Formula, Symmetry, Case, Method, Remark, Result
reaction chain-C6* → 2 CCC* on Si-terminated IrSi(011) (axes b < a < c), -, chain-C6: a chain of bare carbon atoms, harmonic transition-state theory on optB88-vdW//rev-vdW-DF2, the same calculation in rev-vdW-DF2 missed its lab check on barriers, "lg(k_fwd/s⁻¹) at 200 °C -3.0; lg(k_fwd/s⁻¹) at 300 °C -0.3; lg(k_fwd/s⁻¹) at 400 °C 1.6; lg(k_rev/s⁻¹) at 300 °C, site-normalised, unit coverages 8.6"
monoclinic zirconia, P21/c, "Tc substitutional on Zr (TcZr), minimum-energy configuration at every charge state", DFT-HSE06, not checked against measurements, "charge-state transition level (+1/0) referenced to the VBM 1.97 eV; pressure dependence of the (+1/0) level above EV, d(ET − EV)/dP 27 meV/GPa; d[EC − ε(+1/0)]/dP -30 meV/GPa"
the aqueous reaction HCl + Zn(OH)(OZn(OH)(H2O)2)(H2O)2 → ZnCl(OH)(H2O)2 + Zn(OH)2(H2O)2, -, "undissociated molecules at 1 mol/L in pure water, no explicit solvent", ωB97M-V/SMD//B3LYP-D4, checked against only a few measurements, Gibbs free energy of reaction at 25 °C -55.4 kJ/mol; electronic energy of reaction -31.7 kJ/mol
Cl⁺ fragment ion production via e⁻ + SiCl2(NH2)2 → SiCl(NH2)2 + Cl⁺ + 2e⁻ in the gas phase, -, -, CCSD(T)//ωB97X-D3(BJ), not checked against measurements, "Eth (thermochemical, 0 K) 17.85 eV"
InGaZnO4 in a low-density amorphous state at 4.75 g/cm³, -, "O atom (bonded to 2 Ga; to 1 In and 2 Ga without the defect; 1.55 Å from the defect) at interstitial H (charge -1; as a hydroxyl; nearest metals Ga at 2.3 Å, Zn at 2.5 Å, Ga at 2.7 Å, Ga at 2.8 Å and Zn at 3.0 Å)", HSE06 on r2SCAN geometries, "such values missed their lab check; a learned potential made the glass; it may ionize in a larger cell; metals trap two of the electrons, and in HSE06 such forms are almost never as stable as charge +1; includes a lasting rearrangement of the glass", C_Q(¹⁷O) -5.30 MHz
pristine Co(0001), -, "C atom (in C6H6N; bonded to H and 2 C; one of 2 alike) of the adsorbed product of the step aniline → NHPh* + H* (aniline dissociates at a bond to H), surface coverage 1.19 nm⁻²", r2SCAN ΔSCF on r2SCAN+rVV10 geometries, not checked against measurements; the product may have lower forms, "shift in carbon 1s binding energy, after addition of the substrate's work function before adsorption, from that of carbon bonded to H and 2 C in aniline vapour (1.39 and 1.40 Å from its non-hydrogen neighbours) -0.18 eV; initial-state part of the C 1s shift (relative to C bonded to H and 2 C in gaseous aniline, 1.39 and 1.40 Å from its heavy neighbours, after adding the adsorbate-free surface's work function) 2.64 eV; final-state (screening) part of the C 1s shift (relative to C bonded to H and 2 C in gaseous aniline, 1.39 and 1.40 Å from its heavy neighbours, after adding the adsorbate-free surface's work function) -2.82 eV"
bare Cu(111) surface, -, "reaction RuO4 → RuO3* + O* at a full inhibitor layer of ethanethiol (bound by EtSH → C2H5S* + ½ H2; 6.1 per nm²), less one molecule per cell,, 1.48 nm² surface unit cell", r2SCAN+rVV10, not checked against measurements, energy of the adsorbed products relative to the separated reactants -2.50 eV
pristine rutile TiO2(110), -, surface unit cell of 1.15 nm², HSE06//r2SCAN+rVV10, sensitive to the slab's thickness, highest occupied energy level in the top half of the slab with respect to vacuum -8.65 eV; conduction band edge of the slab's upper half on the absolute (vacuum) scale -4.87 eV
one La atom inserted into an a-C:H network containing 36% hydrogen, -, "energetically preferred site of each cell, arithmetic mean over cells", DFT-r2SCAN, not checked against measurements; the glass is a bond-switching model, charge-state transition level (+1/0) referenced to the VBM 1.00 eV
clean Si(111)-2×2 with adatoms, -, "reaction SnH4(g) → SnH3* + H* (dissociative adsorption; SnH3 goes to the Si adatom and H to the Si rest atom) at an adatom and the nearest rest atom (bare Si and bare Si), 1.54 nm² cell", RPBE//r2SCAN+rVV10, r2SCAN+rVV10 missed its lab check on barriers; a barrierless path may exist; a lower path may exist; other bonds change too; the product isn't quite the equation's, reverse reaction barrier 1.02 eV
gas-phase dissociative electron attachment e⁻ + Zr(NEtMe)4 → Zr(NEtMe)3⁻ + NEtMe, -, -, ωB97M-V//ωB97X-D3(BJ), not checked against measurements, "Eth (thermochemical, 0 K) 3.74 eV"
the reaction cyclo[CH(CH2CH3)CH2CH2CH2CH2]* → cyclo[C(CH2CH3)CH2CH2CH2CH2]* + H* on Al-terminated RuAl(100), -, -, rev-vdW-DF2, not checked against measurements, ΔE of reaction with adsorbates at infinite separation 0.25 eV
the reaction CH2CO* → CH2* + CO* on Ru(10-11), -, -, r2SCAN+rVV10//rev-vdW-DF2, not checked against measurements, ΔE of reaction with adsorbates at infinite separation -0.55 eV
AbC AcB-stacked antiparallel bilayer PtSe2, -, "+2% in-plane biaxial strain, sites labeled bottom to top, uppercase for anions and lowercase for cations", r2SCAN+rVV10, not checked against measurements, "valence band maximum with respect to the top-side vacuum level, at 0.21 of the Γ→K distance -5.368 eV; proportion of the valence-band-edge state localised in layer 1 from the bottom 52 %; proportion of the valence-band-edge state localised in layer 2 from the bottom 48 %; conduction band minimum (CBM) relative to the top-side vacuum level, at 0.50 of the way from Γ to M -4.652 eV; contribution of layer 1 from the bottom to the conduction band minimum 46 %; contribution of layer 2 from the bottom to the conduction band minimum 54 %"
t-phase (P42/nmc) HfO2 with Mo dopants on 12.5% and compensating vacancies on 6.25% of the cation sublattice, -, "cell and ions relaxed to zero stress, single Hf26Mo4O64 SQS cell", DFT-PBEsol, "the same calculation in r2SCAN+rVV10 missed its lab check; the tetragonal cell is distorted, and is tetragonal only on average", "mean strain-clamped static permittivity, electronic plus ionic 34.9; ε_min^S (static, smallest principal value) 21.8; intermediate principal clamped static permittivity ε^S 34.2; ε_max^S (static, largest principal value) 48.6"
reaction Ta((CH3)3CN)(N(CH3)2)3* → Ta(N(CH3)2)3* + (CH3)3CN* on Al-terminated Al3Ta(110), -, -, rev-vdW-DF2, -, "dTS(Ta-N), breaking bond 2.83 angstrom; abs(ν_imag) at the TS, rigid slab 74 cm⁻¹; net Bader charge of the adsorbate at the transition state -2.22 e; zero-point energy contribution to the forward activation barrier -0.05 eV"
second transition state in the aqueous cleavage of the Si-O bond of Si(CH3)(OH)2-OSiH3 (a cluster model of a low-k organosilicate) by OH⁻, -, "3 further explicit waters, etchant at 1 mol/L, associative path; at this point: Si-O breaks", B3LYP-D4/C-PCM, -, r(Si–O_leaving) 2.255 angstrom; imaginary frequency (absolute value) 173 cm⁻¹
amorphous SiO2 with a surface OH concentration of 4.1 per nm², -, "reaction O-H* + SiMe3(OEt) → O-SiMe2(OEt)* + CH4 (first ligand exchange), surface cell area 1.45 nm²", ωB97M-V//r2SCAN+rVV10, r2SCAN+rVV10 missed its lab check on barriers; a higher saddle may lie on the way; one patch of a glass that a learned potential made; the saddle covers only part of the step, "energy barrier measured from the adsorbed state 1.89 eV; transition-state energy relative to the separated reactants 0.79 eV; reverse barrier from the adsorbed products 2.65 eV; energetic span of the reaction path, desorption included (largest rise from any state to a later one) 1.89 eV"
"ZrO2:Sr (Pca2₁, 3.12% cation-site substitution, 1.56% of O sites vacant for charge balance)", -, "(001) layer strained biaxially by +1%, random alloy modelled by a single Zr31SrO63 SQS, no domain walls, long axis as 1 and polarization direction as 3, fluorite taken as the nonpolar reference", DFT-r2SCAN, not checked against measurements, piezoelectric modulus e33 -1.72 C/m²; piezoelectric modulus e31 -2.44 C/m²; piezoelectric modulus e32 -2.09 C/m²; piezoelectric modulus e15 -0.46 C/m²; piezoelectric modulus e24 0.57 C/m²
the gas-phase dissociative ionization e⁻ + Hthd → (CH3)3CCCHC(O)C(CH3)3⁺ + OH + 2 e⁻, -, "parent molecule: 2,2,6,6-tetramethyl-3,5-heptanedione (enol)", ωB97M-V//ωB97X-D3(BJ), -, "Eth (thermochemical, 0 K) 12.03 eV"
niobium disilicide, P6222, "oxygen atoms inserted at random interstitial positions, 5.8 defects per 100 lattice sites", r2SCAN on PBEsol geometries, -, estimated relative weight of Nb states in the Fermi-level PDOS 84 %; estimated relative weight of Si states in the Fermi-level PDOS 14 %; estimated relative weight of O states in the Fermi-level PDOS 2 %
[Cu(CH2N5)(H2O)] species in an aqueous medium, -, "linear, singlet, ligand bound by 1 ring N; ligand, in any protonation state: 5-aminotetrazolate", B3LYP-D4/C-PCM with no outer waters, -, bond distance between the copper centre and the N donor in the ligand ring 1.872 angstrom; Cu–O distance to the aqua ligand 1.920 angstrom
unsupported 6-cation-layer (100) slab cleaved from ferroelectric o-HfO2 (Pca21), -, "polar c axis, 2 O replaced with F (2 F per O) on each face of a 25 Å² surface cell", r2SCAN on r2SCAN+rVV10 geometries, not checked against measurements, "E_surf (mean of both faces, relative to the crystal and free HF and H2O at 0 K) -1.24 J m⁻²; ΔE vs. bulk m-phase (P21/c) and free HF and H2O at 0 K -262.8 meV per cation; energy of the parent bulk crystal relative to the bulk monoclinic (P21/c) phase 61.7 meV per cation; reaction energy ΔEr of the pristine film with HF, releasing H2O, per O replaced by 2 F (negative if favourable) -2.315 eV; abs(E_vac(top face) − E_vac(bottom face)) 0.00 eV"
bare Mo(110) surface, -, "reaction Mo(PhEt)2 → C16H19Mo* + H* (by C-H scission; Mo(PhEt)2 = bis(ethylbenzene)molybdenum) at a full inhibitor layer of aniline (bound by aniline → C6H6N* + ½ H2; 2.6 per nm²), 10 Pa gas pressure, 1.54 nm² cell", transition-state theory on rev-vdW-DF2//r2SCAN+rVV10, "not checked against measurements; a by-product's leaving isn't counted; a spectator ligand has slipped on or left its metal; a structure isn't fully relaxed; an unconfirmed saddle; other bonds change too; the inhibitors move aside, over an unknown barrier; with estimated vibrations", "log10 of the net rate per site in s⁻¹ at 150 °C, ignoring competing reactions -22.8; log10 of the net rate per site in s⁻¹ at 250 °C, ignoring competing reactions -18.9; log10 of the net rate per site in s⁻¹ at 350 °C, ignoring competing reactions -16.1"
gas-phase reaction InCp + HF → InF + CpH, -, -, CCSD(T)//PBE0-D3(BJ), not checked against measurements, "molar enthalpy of reaction, Δ_rH_m, at 298 K 18.1 kJ/mol"
OH-terminated amorphous Al2O3 (7.2 OH nm⁻²), -, "bis(ethylbenzene)molybdenum adsorbed on a full inhibitor layer of aniline (bound by aniline + OH* → C6H6N* + H2O; 4.5 per nm²), 1.11 nm² surface unit cell", HSE06-D3(BJ)//r2SCAN+rVV10, not checked against measurements; crowded by its periodic images; one patch of a glass that a learned potential made; the slab has a lower form, "adsorption energy of the intact molecule, negative when bound -0.82 eV"
aluminum nitride, P63mc, "Al primary knock-on atom (PKA), WZ, PKA coordinated by 4 N, 192 atoms, 0 K, recoil ≈3° off a bond axis and away from that neighbor, 67° to a PKA→bonded neighbor vector, 72° to c, impact parameter b = 1.3 Å for Al 4.2 Å downrange, single run, E_PKA = 29.7 eV", r2SCAN molecular dynamics, -, recoil atom kinetic energy after 3.86 fs 27.60 eV; recoil atom kinetic energy after 5.42 fs 26.27 eV; recoil atom kinetic energy after 7.02 fs 24.83 eV; recoil atom kinetic energy after 11.18 fs 20.30 eV; recoil atom kinetic energy after 16.74 fs 14.12 eV; recoil atom kinetic energy after 24.63 fs 6.13 eV
lithium niobate, R3c, "LiNbO3-type phase, compressed in the [0001] direction under uniaxial stress conditions", DFT-r2SCAN, -, "minimum phonon frequency over q-points commensurate with a small supercell at a compressive strain of 14% (excluding acoustic modes at Γ, imaginary given as negative) 3.94 THz; minimum phonon frequency over q-points commensurate with a small supercell at a compressive strain of 16% (excluding acoustic modes at Γ, imaginary given as negative) 3.98 THz"
V_O in a-Ga2O3, -, "180-atom supercell, sample 1, EF at the CBM, referenced to ½O2", DFT-HSE06, a learned potential made the glass; not checked against measurements, "lowest defect formation energy over all sites, charge state +2 3.69 eV; lowest defect formation energy over all sites, charge state 0 3.09 eV"
amorphous indium gallium zinc oxide with an atomic ratio of In:Ga:Zn = 2:1:1, -, "O atom (bonded to 3 In and 1 Ga; 3.92 Å from the defect) at interstitial H (charge -1; as H on metal; nearest metals Zn at 1.6 Å, Ga at 1.8 Å, In at 3.0 Å, In at 3.2 Å and Zn at 3.3 Å)", HSE06 on r2SCAN geometries, such values missed their lab check; a learned potential made the glass; usually not the lowest form at this charge, C_Q(¹⁷O) -1.24 MHz
4H-silicon carbide, -, "vacancy-H pair (V_Si–H_i), 4H polytype, charge -1, C3v symmetry, local vibrational mode: the 2nd highest of 3, a bend or wag of H across its bond to C, 2-fold degenerate", RPBE at r2SCAN's lattice, the ground state's spin is unsure, harmonic wavenumber ν̃ 1002 cm⁻¹
transition state of the gas-phase ligand metathesis of WCl5 with Si2H6 yielding WHCl4 and SiH3SiH2Cl, -, doublet-state reaction, ωB97X-D3(BJ), -, distance between the W and Cl atoms of the bond being broken 2.50 angstrom; MBO of the breaking W–Cl bond 0.53; distance between the Si and H atoms of the bond being broken 1.76 angstrom; MBO of the breaking Si–H bond 0.32; incipient W–H bond distance 1.76 angstrom; Mayer bond order of the forming W-H bond 0.57